DFT results

Crystal & Symmetry & System & Method & Remark & Result \\
\hline
(10-11)-oriented hexagonal Mg4Zn2As2Te3 surface & P63/mmc & - & r2SCAN+rVV10 & may be polar & E_surf 0.74 J/m2 \\
cubic Li8Co7IrC32O32 & P-43m & - & r2SCAN & - & magnetic moment per atom 0.00 μB/atom \\
monoclinic AgCuMgSiTe4 & Pc & - & r2SCAN+rVV10 & - & density ρ 5.25 g/cm³; cohesion energy 3.31 eV per atom \\
La2Mo2O9 & P-1 & - & r2SCAN+U & - & magnetic moment per atom 0.00 μB/atom \\
ThRu2Si2 & I4/mmm & - & r2SCAN & - & Fermi velocity (RMS average) 5.50 10⁵ m/s; a-axis plasma energy ħω_p 3.59 eV; plasma frequency along the b axis 3.59 eV; ħω_p,c 5.92 eV \\
orthorhombic Hf2Ti19Al39 & Pmmm & - & r2SCAN & - & magnetic moment per atom 0.02 μB/atom \\
Ca(N3)2 & Fddd & - & r2SCAN & - & volume 13.2 Å³ per atom \\
monoclinic HfSn2F8 & C2/m & - & HSE06 & - & calculated smallest valence-to-conduction band separation at the same k-point 5.39 eV \\
BeF2 & C2/m & - & HSE06 & - & calculated band gap 10.28 eV \\
triclinic Ca23InPaW7O48 & P-1 & - & r2SCANh & - & density ρ 5.34 g/cm³; energy above the convex hull of competing phases 19 meV atom⁻¹ \\
triclinic PbLa3Mo6O24 & P1 & - & r2SCANh & - & E_f -2.47 eV per atom \\
ThCo3 & Cmcm & - & r2SCAN & - & density ρ 10.19 g/cm³; energy above the convex hull of competing phases 52 meV atom⁻¹; cohesion energy 5.08 eV per atom; DOS at the Fermi level 0.70 per eV per atom \\
Mn2InN & P63/mmc & - & r2SCAN & - & E_f -0.35 eV per atom \\
B82-Zr2Al & P63/mmc & (11-20) surface & r2SCAN & - & work function Φ 4.14 eV \\
MgZnMo4O8 & F-43m & - & r2SCAN+U & - & density ρ 5.92 g/cm³; energy above the convex hull of competing phases -1 meV atom⁻¹ \\
delta-AuSn & P63/mmc & - & r2SCAN+rVV10 & - & B0 92 GPa \\
tetragonal Cu29S4 & P4mm & - & r2SCAN+rVV10 & - & magnetic moment per atom 0.00 μB/atom \\
tetragonal Ti3Pt4Sb4 & I-42m & - & r2SCAN+rVV10 & - & magnetic moment per atom 0.00 μB/atom \\
tetragonal La15Cu16InO16S16 & I4mm & - & r2SCAN & - & E_f -2.18 eV per atom \\
orthorhombic Pb2MgSe3 & Pnma & - & r2SCAN+rVV10 & - & B0 30 GPa \\
PtCdZn2 & I4/mmm & (112) surface, slab: large & RPBE & - & RPBE adsorption energy of O 0.32 eV; ΔE_ads(CO) at the RPBE level -0.64 eV; DFT-RPBE adsorption energy of atomic oxygen minus that of CO 0.97 eV \\
trigonal Ba3ZnOs2O9 & P-3m1 & - & r2SCAN & - & magnetic moment per atom 0.00 μB/atom \\
Y2Pb3O2 & I4/mmm & (103) surface & r2SCAN & - & E_surf 0.57 J/m2 \\
trigonal Cu19Sn20I & P3m1 & - & r2SCAN+rVV10 & - & calculated band gap 0.00 eV \\
tetragonal CuZnSiBO5 & I-4 & - & a learned potential, on a structure that the potential relaxed and DFT didn't & - & volume after relaxation with a machine-learning interatomic potential instead of DFT 14.38 Å³ per atom; E_f (MLIP energy and geometry, not DFT-relaxed) -2.235 eV per atom; ΔE_MLIP vs. competing phases (MLIP-relaxed, not DFT-relaxed) 114 meV atom⁻¹ \\
triclinic Zn5OS4 & P1 & - & r2SCAN & - & volume 18.2 Å³ per atom \\
(21-1)-oriented monoclinic MnFe3Ga surface & P21/m & - & r2SCAN & - & work function Φ 4.51 eV \\
hexagonal LiMgScTe3 & P6322 & - & r2SCAN+rVV10 & - & E_f -1.23 eV per atom \\
cubic CePd3S4 & Pm-3n & - & r2SCAN & - & volume 19.0 Å³ per atom \\
rhombohedral La2Pd6Si & R-3m & - & r2SCAN & - & B0 124 GPa \\
monoclinic Mg2Zr3N5 & C2/m & - & r2SCAN & - & E_f -1.68 eV per atom \\
triclinic Pb2Si15O32 & P1 & - & HSE06 & - & calculated smallest valence-to-conduction band separation at the same k-point 5.32 eV; calculated band gap with SOC 5.07 eV \\